DFT results

* high-temperature clinoenstatite (MgSiO3) [C2/c], (001) surface, 4.9 Å film: HSE06@PBE EA 2.03 eV
* trigonal ordered ZnSe0.5S0.5 [P3m1], (11-20) slab, 9.7 Å film: r2SCAN EA 3.40 eV
* Sb4S3Te3, sheet: PBE EA 4.69 eV
* In1 S1, nanosheet: HSE06@PBE EA 4.17 eV